Q: What does DFT-PBEsol give for Mg3Zn2O5 (space group #139)?
A: The mean electron effective mass is 0.27 m_e.

Task: estimate the r²SCAN+D3(BJ) result for In2Ga2SSe3 (space group #156) (under biaxial strain of -1% in the (0001) plane).
Answer: energy relative to the unstrained cell 1.782 meV/atom and mean in-plane stress, positive in tension -1.067 GPa

Q: What does PET-OMat-S (machine-learned potential) give for Ca3Ga8 (space group Immm) (+1% biaxial strain in the (001) plane)?
A: The energy relative to the unstrained cell is 1.249 meV/atom and the mean in-plane stress, positive in tension is 0.902 GPa.

Q: What does MACE-MPA-0 (machine-learned potential) give for CdZnTe2 (space group #156)?
A: The lowest optical phonon at the zone centre (negative if imaginary) is 34.29 cm⁻¹.